HSE06 hybrid DFT run on beta-SiC, Ni substitutional on Si, 3C polytype, charge 0, spin 1, about Cs symmetry, nucleus: C with 4 Si at 1.88 to 1.89 Å, 4.76 Å from the atom with the most spin, mean of 2 alike finished: ¹³C hyperfine A-tensor eigenvalue closest to zero = 3.86 MHz, ¹³C hyperfine tensor eigenvalue with the second-largest absolute value = 3.89 MHz, largest-magnitude principal component of the carbon-13 HFC tensor = 6.97 MHz, core polarisation term of the ¹³C isotropic HFCC = -0.91 MHz